Simulation summary

At the PBE level, Zn3SeTe2 in P3m1 shows a bulk modulus B of 47 GPa.

According to SevenNet-0 (machine-learned potential), PtCoSi in F-43m has a bulk modulus B of 203 GPa.

According to PET-OMAD-S (machine-learned potential), Sb2Ga2N3As in Cm has a bulk modulus B of 35 GPa.

When InN (wurtzite, P63mc) is measured, the bulk modulus is 126 GPa. According to PBE, cubic indium nitride has a bulk modulus B of 121 GPa.

Experimentally, Sn3N4 (Fd-3m) has a bulk modulus of 149 GPa (γ, spinel, equation of state). At the PET-OMat-S (machine-learned potential) level, spinel Sn3N4 in Fd-3m shows a bulk modulus B of 154 GPa.

At the PBE level, ordered AlAs0.75Sb0.25 in Pmm2 shows a bulk modulus B of 61 GPa.

According to PET-MAD-S 1.6 (machine-learned potential), LiScN2I2 in P21/c has a bulk modulus B of 34 GPa.

At the SevenNet-l3i5 (machine-learned potential) level, GeSnSSe in R3m shows a bulk modulus B of 32 GPa.

According to PET-MAD-S 1.6 (machine-learned potential), ScAuC in P63mc has a bulk modulus B of 107 GPa.

At the PBEsol level, MnZn in Pm-3m shows a bulk modulus B of 134 GPa.

According to PBE+D3, LiAgIn2Te4 in I-4 has a bulk modulus B of 35 GPa.

According to SevenNet-0 (machine-learned potential), HfZr3S8 in P-4m2 has a bulk modulus B of 116 GPa.

According to PET-OMat-S (machine-learned potential), Ga3Al3N4As2 in Pmm2 has a bulk modulus B of 118 GPa.

According to PBEsol, LaPb3 in Pm-3m (fixed LaSn3 cell) has a bulk modulus B of 84 GPa.

In the lab, ZrGeO4 (I41/a) shows a bulk modulus of 238 GPa. According to rigid-ion Morse (force field), zirconium germanate (ZrGeO4) in P4/nbm has a bulk modulus B of 262 GPa.

In experiments on CdTe (F-43m), the bulk modulus is 42.1 GPa. At the optB88-vdW level, CdTe in P6422 (remark: doubtful: the cell's symmetry or starting geometry may have kept it from a lower structure) shows a bulk modulus B of 39 GPa.

According to SevenNet-l3i5 (machine-learned potential), KLaHf2O6 in Pmm2 has a bulk modulus B of 146 GPa.

At the MACE-MPA-0 (machine-learned potential) level, LiAlO2 in P41212 shows a bulk modulus B of 91 GPa.

According to LDA, hydrophilite (calcium chloride) has a bulk modulus B of 35 GPa.

At the PBEsol level, ordered Na0.5Li2.5Sb in P3m1 shows a bulk modulus B of 28 GPa.

At the PET-OMAD-S (machine-learned potential) level, IrRhCu6 in P-6m2 shows a bulk modulus B of 191 GPa.

According to PBE, Ga2AlAs3 in P3m1 has a bulk modulus B of 63 GPa.

According to PBE, ordered CdS0.5Te0.5 in R3m has a bulk modulus B of 42 GPa.

According to MACE-MPA-0 (machine-learned potential), scandium niobate (ScNbO4) in Pmc21 has a bulk modulus B of 146 GPa.